Computed values

According to PET-OMat-S (machine-learned potential), Ni2RhRu7 (space group P3m1) has a bulk modulus of 266 GPa. At the GW (G0W0 from PBE) level, LaTlTe2 (space group R-3m) shows a theoretical band gap of 1.85 eV. At the DFT-LDA level, Zn3Cd2Mg3O8 (space group Cm) shows a hole mass (harmonic mean over directions) of 0.701 m_e. According to r2SCAN+rVV10, Pt2TaSSe5 (space group P3m1) has a formation energy of -0.59 eV/atom.